Sr2NaLaIr [P4/mmm, no. 123]
functional: HISS
lowest zone-center optical phonon frequency (negative if imaginary): 49.30 1/cm